DFT results

* I-42d MgGeP2(001) on F-43m ZnSe(100): r2SCAN+rVV10 with HSE06 band edges (remark: not checked against measurements) valence offset (film less substrate) -0.08 eV, conduction offset (film less substrate) -0.33 eV